Simulation summary

## monoclinic ZrO2 [P21/c], F on O's site next to F on O's site, charge +1, spin 1/2, on the O site with 3 Zr at a mean 2.09 Å and the O site with 3 Zr at a mean 2.09 Å, about C1 symmetry, nucleus: Zr with 7 O at 2.07 to 2.27 Å, 3.28 Å from the atom with the most spin
DD-PBE0 on HSE06 geometries results
remark: hardly checked against measurements for such a metal; much of the isotropic part may be the PAW potential's error; the isotropic part is numerically unsure by about 3 MHz; the orbital term is left out, and may be large; the isotropic part lacks core polarization
⁹¹Zr isotropic hyperfine coupling constant: 22.8 MHz

## ordered Hf0.5Zr0.5O2 [Pc], yttrium replacing hafnium adjacent to titanium replacing hafnium, polar orthorhombic phase, Hf and Zr in alternate (001) planes, charge 0, spin 1/2, about C1 symmetry, nucleus: Zr with 7 O at 2.03 to 2.29 Å, 2.27 Å from the atom with the most spin
r2SCAN on HSE06 geometries results
remark: hardly checked against measurements for such a metal; a lower, rearranged state exists; the isotropic part is numerically unsure by about 3 MHz; the isotropic part lacks core polarization; in a test radical the isotropic part was over 25% off the all-electron value
⁹¹Zr isotropic hyperfine coupling constant: 4.85 MHz